DFT (PBEsol) run on PtCoO2 in R-3m finished: lowest zone-center optical phonon frequency (negative if imaginary) = 161.1 cm-1
DFT (LDA) run on monoclinic monosilane in C2/c finished: strong-absorption onset (α = 10 μm⁻¹) = 6.414 eV, optical reflectivity at a wavelength of 589 nm = 6.282 %, refractive index n (λ = 589 nm) = 1.669, optical constant k at λ = 589 nm = 0.000, refractive index n (λ = 193 nm) = 2.698, optical constant k at λ = 193 nm = 0.150
TASK run on monoclinic AgMnInTe3 in Cm, uud state finished: calculated bandgap = 1.20 eV
vdW-DF3-opt2 run on orthorhombic Pb4Sn3S7 in Imm2, uniaxially strained by -3% along [100] finished: calculated bandgap = 0.00 eV
HISS run on monoclinic NiTa2Se6 in C2/m, pressurized to 2 GPa finished: average DOS within approximately ±0.2 eV of the Fermi level = 0.130 states/eV per atom
rev-vdW-DF2 run on PbZnSe2 in Pmmn finished: mean atomic volume = 27.2 A^3/atom
SevenNet-0 (machine-learned potential) run on tetragonal Ca2HfTiO6 in I4/m finished: lowest zone-center optical phonon frequency (negative if imaginary) = -136.7 cm-1
DFT (LDA) run on ZrSn2PtS8 in P3m1 finished: calculated smallest direct gap = 1.199 eV
hybrid DFT (HSE06) run on trigonal Mo2Zr2S5Te3 in P3m1, lattice fixed to that of Mo2W2S5Te3 finished: calculated bandgap = 0.00 eV
DFT (PBEsol) run on trigonal Cr4VSe8 in P-3m1 finished: mass per unit volume = 6.049 g/cc, mean nearest-neighbor separation = 2.478 Å, a = 7.085 Å, lattice constant c = 5.624 Å, V-site bond length averaged over the 8 nearest neighbours = 2.596 Å
DFT (PBEsol) run on orthorhombic Y3Lu3Al2N in Fmm2 finished: mass per unit volume = 7.000 g/cc, mean nearest-neighbor separation = 2.514 Å, a = 9.266 Å, lattice parameter b = 9.418 Å, lattice constant c = 9.347 Å, mean distance between the Y site and its first-shell neighbors = 2.352 Å
MACE-MPA-0 (machine-learned potential) run on tetragonal KCd4Bi3 in P4/mmm finished: mean atomic volume = 32.9 A^3/atom
PET-OMat-S (machine-learned potential) run on cubic double perovskite strontium aluminum niobate, (111)-plane biaxial strain: +0.75% finished: E(ε) − E(0) = 1.476 meV/atom, average in-plane stress (σxx + σyy)/2 (tensile > 0) = 2.551 GPa
r2SCAN-L run on tetragonal TiPt3Zn2 in P4/mmm finished: mean atomic volume = 14.9 A^3/atom
DFT (r2SCAN) run on rock-salt mercuric selenide, pressurized to 1.5 GPa finished: average DOS within approximately ±0.2 eV of the Fermi level = 0.493 states/eV per atom, mean Fermi speed = 6.304 10⁵ m/s
DFT (r2SCAN) run on monoclinic Ni3Al5 in C2/m, (001)-plane biaxial strain: -1.5% finished: average DOS within approximately ±0.2 eV of the Fermi level = 0.303 states/eV per atom, E(ε) − E(0) = 3.704 meV/atom, average in-plane stress (σxx + σyy)/2 (tensile > 0) = -3.007 GPa
SevenNet-0 (machine-learned potential) run on cubic LiNi2 in Fd-3m finished: lowest zone-center optical phonon frequency (negative if imaginary) = 106.0 cm-1
DFT (PBEsol) run on CuInSeS in Cc finished: mean atomic volume = 22.3 A^3/atom
PET-OMAD-S (machine-learned potential) run on CdHg3S2TeSe in Imm2, Imm2 order with 50% unlike pairs finished: mean atomic volume = 28.3 A^3/atom
HSE06+D3 run on trigonal Mg2Al2Se5 in P-3m1 finished: calculated bandgap = 2.19 eV
DFT (r2SCAN) run on rhombohedral ScZr2Rh4Zn in R-3m, (11-20)-plane biaxial strain: -1.5% finished: lattice constant c = 21.85 Å, mass per unit volume = 9.085 g/cc, mean nearest-neighbor separation = 2.689 Å, min. Zn–1NN distance = 2.731 Å, maximum distance from Zn to its first-shell neighbors = 3.139 Å, perpendicular strain ε⊥ along the (11-20) normal = 1.704 %
DFT (r2SCAN) run on rhombohedral Hf3PtS4Te4 in R3m finished: enthalpy of formation = -1.12 eV/atom
DFT (r2SCAN) run on tetragonal SrRh2Si2 in I4/mmm finished: mean atomic volume = 18.0 A^3/atom
PET-OMat-S (machine-learned potential) run on monoclinic Cr3WTi2C6 in C2/m, uniaxially strained by -3% along [010] finished: E(ε) − E(0) = 10.64 meV/atom, uniaxial stress (tension positive) = -12.18 GPa
DFT (PBEsol) run on rock-salt magnesium sulphide in Fm-3m finished: enthalpy of formation = -1.49 eV/atom; vs experiment: formation enthalpy -347 kJ/mol (298 K)
DFT (r2SCAN) run on Ag8Pb in I4/mmm (remark: doubtful: the k-mesh, or the interpolation on it, may be too coarse) finished: mean nearest-neighbor separation = 2.875 Å, a = 8.989 Å, lattice constant c = 4.115 Å
hybrid DFT (HSE06) run on monoclinic SnSi4O9 in C2, pressurized to 4.5 GPa (remark: doubtful) finished: me* = 1.35 mₑ
DFT (LDA) run on rhombohedral CdZn3S3Te in R3m finished: enthalpy of formation = -0.59 eV/atom
HISS run on monoclinic C4H10F4GeS2 in P2_1/c, pressurized to 3 GPa finished: calculated smallest direct gap = 6.607 eV
hybrid DFT (HSE06) run on tetragonal Ta5WCr4 in P4/mmm, pressurized to 3 GPa finished: average DOS within approximately ±0.2 eV of the Fermi level = 0.766 states/eV per atom
SevenNet-l3i5 (machine-learned potential) run on rhombohedral SrAl2ZrO6 in R32 finished: enthalpy of formation = -2.97 eV/atom
hybrid DFT (HSE06) run on Pt4Ge in P-1 finished: average DOS within approximately ±0.2 eV of the Fermi level = 0.438 states/eV per atom